formula  symmetry  theory  remark  ΔE_mix vs. R3 In₄Al₂P₃As₃ and R3 In₄Al₂P₃Sb₃ [meV per atom]
Al₂As₂In₄P₃Sb  R3  MS0  doubtful: it includes the strain energy of another functional's geometry  5.948